[DD-PBE0 on HSE06 geometries] diamond cubic Si (Fd-3m), Ga substitutional adjacent to a Ni interstitial defect (Ga_{Si}–Ni_{i}), charge 0, spin 1/2, about Cs symmetry, nucleus: Ni with 5 Si at 2.31 to 2.36 Å and 1 Ga at 2.37 Å, part of the defect and with the most spin (remark: transition-metal guests' couplings missed their lab check; the orbital term is left out, and may be large): axial ⁶¹Ni hyperfine coupling b (A∥ = a + 2b) = 25.0 MHz